DFT results

TiNb₂C₂ (R3̄m) was studied in BEEF-vdW, where its volume equals 13 Å³/atom.
LaIr (P6₃/mmc) was studied in PET-OMat-S (machine-learned potential), where its formation energy equals -0.7 eV/atom.